Formula & System & Method & Remark & Result \\
\hline
Si dangling bond (backed by two N and one O) with added O near the interface of Si4O5N2 on Si(001) & at a depth of 4.1 Å in amorphous Si$_{4}$O$_{5}$N$_{2}$ from interface 1 & r2SCAN & one site in one model; the site was built around H, so may be tight; a lower structure may be missing; the passivant also bonds to other atoms; its rebonding leaves an atom further out short of a bond; not checked against measurements & passivation energy relative to O$_{2}$ molecules (negative if exothermic) with the Fermi level at Si midgap -3.81 eV; defect passivation reaction energy from H$_{2}$O evolving H$_{2}$, exothermic negative, E$_{F}$ at midgap of Si -1.32 eV \\
near-interfacial V_N (O added) in Si$_{3}$N$_{4}$/Si(001) & at a depth of 0.3 Å in amorphous Si$_{3}$N$_{4}$ from interface 1 & r2SCAN & one site in one model; the defect moves or rebonds away from this site; includes a wider rearrangement of the stack; its depth differs with its charge; not checked against measurements & passivation energy relative to O$_{2}$ molecules (negative if exothermic) with the Fermi level at Si midgap -7.28 eV; defect passivation reaction energy from H$_{2}$O evolving H$_{2}$, exothermic negative, E$_{F}$ at midgap of Si -4.79 eV \\
near-interface Ga dangling bond (three N neighbours) with an extra O, SiO$_{2}$ on polar-face GaN & depth 0.7 Å in the GaN, Ga-polar (0001) face against SiO$_{2}$, interface 1 & HISS & one site in one model; the site was built around H, so may be tight; a lower structure may be missing; the passivant also bonds to other atoms; not checked against measurements & passivation reaction energy E$_{r}$ (products minus reactants) using O$_{2}$ molecules as the reference, with the Fermi level halfway between the GaN band edges -0.47 eV; passivation reaction energy (negative if exothermic) from H2O, releasing H2 (Fermi level at mid-gap of GaN) 2.29 eV \\
an N vacancy with added O near the interface of Si3N4 on the polar faces of Al0.25Ga0.75N & 3.9 Å into the Al0.25Ga0.75N from interface 1, the metal face, (0001), of Al0.25Ga0.75N against Si3N4 & r2SCAN & one site in one model; not checked against measurements & passivation reaction energy E$_{r}$ (products minus reactants) using O$_{2}$ molecules as the reference, with the Fermi level halfway between the Al$_{0.25}$Ga$_{0.75}$N band edges -5.31 eV; passivation reaction energy (negative if exothermic) from H2O, releasing H2 (Fermi level at mid-gap of Al0.25Ga0.75N) -2.82 eV \\